{"compound": "Ag₅Zn₆Al", "space_group": "No. 12", "method": "r²SCAN", "D(EF) [per eV per atom]": 0.25}
{"compound": "GaHCl₂", "space_group": "No. 15", "method": "r²SCAN+rVV10", "avg. Bader vol. (Ga) [Å^3]": 12.6, "avg. Bader vol. (H) [Å^3]": 11.1, "avg. Bader vol. (Cl) [Å^3]": 31.6}
{"compound": "Sr₂HgSb₂", "space_group": "No. 36", "method": "r²SCAN+rVV10", "enthalpy of formation [eV atom⁻¹]": -1.0}
{"compound": "TlNiTcF₆", "space_group": "No. 74", "method": "HSE06", "calculated smallest direct gap [eV]": 2.67}
{"compound": "TmPdSn", "space_group": "No. 62", "method": "r²SCAN", "number of 5d electrons per thulium atom in filled states": 2.0, "mean energy of the filled thulium 5d states measured from the Fermi level [eV]": -2.50, "number of 4d electrons per palladium atom in filled states": 9.3, "mean energy of the filled palladium 4d states measured from the Fermi level [eV]": -3.48, "number of 5s electrons per tin atom in filled states": 1.3, "mean energy of the filled tin 5s states measured from the Fermi level [eV]": -7.96}
{"compound": "LaMgGa₃", "space_group": "No. 63", "method": "r²SCAN", "EFG Vzz (La) [×10²¹ V/m²]": -3.30, "EFG asymmetry parameter η at the La site": 0.16, "size of the La NMR quadrupolar coupling CQ [MHz]": 16.4, "max. NQR freq. (La) [MHz]": 3.52, "EFG Vzz (Mg) [×10²¹ V/m²]": -1.57, "EFG asymmetry parameter η at the Mg site": 0.30}
{"compound": "MgRhSi", "space_group": "P4/nmm", "method": "r²SCAN", "worst-axis ρ0λ [×10⁻¹⁶ Ω m²]": 14.3}
{"compound": "C₁₆H₁₂N₆Pd", "space_group": "No. 14", "method": "r²SCAN+rVV10", "cell volume per atom [Å³/atom]": 10}